Simulation summary

[HSE06] zinc blende Si₀.₅Ge₀.₅, W(Si) defect, an ordered alloy, charge 0, spin 1, about Td symmetry, nucleus: W with 4 Ge at 2.48 to 2.49 Å, part of the defect and with the most spin (remark: transition-metal guests' couplings missed their lab check; much of the isotropic part may be the PAW potential's error; the PAW potential made test molecules' isotropic parts too large; the orbital term is left out, and may be large; the isotropic part lacks core polarization; in a test radical the isotropic part was over 25% off the all-electron value): ¹⁸³W isotropic hyperfine coupling constant = -44.7 MHz
[DD-PBE0 on HSE06 geometries] monoclinic HfO₂ (P2₁/c), W(Hf)–Zr(Hf) center, charge +1, spin 1/2, about C1 symmetry, nucleus: W with 7 O at 1.91 to 2.21 Å, part of the defect and with the most spin (remark: transition-metal guests' couplings missed their lab check; much of the isotropic part may be the PAW potential's error; the PAW potential made test molecules' isotropic parts too large; the orbital term is left out, and may be large; the isotropic part lacks core polarization): ¹⁸³W isotropic hyperfine coupling constant = -196 MHz
[DD-PBE0 on HSE06 geometries] ordered Hf₀.₅Zr₀.₅O₂ (Pc), Ga(Hf)–W(Hf) center, polar orthorhombic phase, Hf and Zr in alternate (001) planes, charge -2, spin 3/2, about C1 symmetry, nucleus: W with 6 O at 2.05 to 2.20 Å, part of the defect and with the most spin (remark: transition-metal guests' couplings missed their lab check; much of the isotropic part may be the PAW potential's error; the PAW potential made test molecules' isotropic parts too large; the orbital term is left out, and may be large; the isotropic part lacks core polarization): ¹⁸³W isotropic hyperfine coupling constant = -155 MHz
[PBEsol on HSE06 geometries] InGaZnO₄ (P2/m), W(In)–V(Ga) center, Ga and Zn ordered in rows, charge -1, spin 1/2, on the In site with 6 O at a mean 2.19 Å, about C1 symmetry, nucleus: W with 6 O at 1.80 to 2.10 Å, part of the defect and with the most spin (remark: transition-metal guests' couplings missed their lab check; sensitive to the k-mesh; much of the isotropic part may be the PAW potential's error; the PAW potential made test molecules' isotropic parts too large; the orbital term is left out, and may be large; the isotropic part lacks core polarization): ¹⁸³W isotropic hyperfine coupling constant = -21.7 MHz